Computed values

Compound  Symmetry  System  Theory  Result
monoclinic CdSn3O4  P2_1/m, no. 11  -  r2SCAN+rVV10  cell length a 7.352 angstrom; b-axis length 4.014 angstrom; lattice constant c 9.363 angstrom
La2Co5B4  Fmmm  Zn substituting for Co (site 2 of 3), 1 in 15  DFT (r2SCAN)  cell length a 5.155 angstrom; b-axis length 9.740 angstrom; lattice constant c 10.61 angstrom; average nearest-neighbor distance at the 4-coordinate dopant site 2.129 angstrom; relative change in mean atomic volume 1.225 %
tetragonal copper zinc tin sulfide (Cu2ZnSnS4)  I-4, no. 82  substitutional Ti on the Sn site (TiSn), 1 out of 5  hybrid DFT (HSE06)  cell length a 5.437 angstrom; lattice constant c 10.84 angstrom; average nearest-neighbor distance at the 4-coordinate dopant site 2.287 angstrom; relative change in mean atomic volume -0.981 %
orthorhombic Ir4AgCu  Amm2, no. 38  -  DFT (r2SCAN)  cell length a 4.491 angstrom; b-axis length 8.037 angstrom; lattice constant c 4.752 angstrom; volumetric mass density 18.21 g/cm³; mean nearest-neighbour distance 2.628 angstrom; average distance from Ag to its 12 nearest neighbors 2.742 angstrom